DFT results

Within r²SCAN+rVV10//rev-vdW-DF2, the reaction Ru(cymene)(chd)* → Ru(cyclo[C(CH(CH2)(CH3))CHCHC(CH3)CHCH])(chd)* + H* on Ru(10-15) precovered with 5.9 O per nm² (1.69 nm² cell, chd: 1,3-cyclohexadiene, cymene: p-cymene) (remark: the same calculation in rev-vdW-DF2 missed its lab check on clean surfaces' barriers; the layer rearranges into a higher form than its reference, and a lower one may exist; the search may have missed a lower arrangement of the layer) is found to have a transition-state energy referenced to the vapour-phase reactant of -3.19 eV.